Calculated properties

compound & symmetry & system & functional & remark & solute-vacancy binding energy (positive if they attract) [eV] \\
\hline
Ru$_{2}$Al$_{3}$ & I4/mmm, tetragonal & molybdenum diffusing by the vacancy mechanism, on Ru's site, paired with a vacancy of Ru & r²SCAN & not checked against measurements & 0.25 \\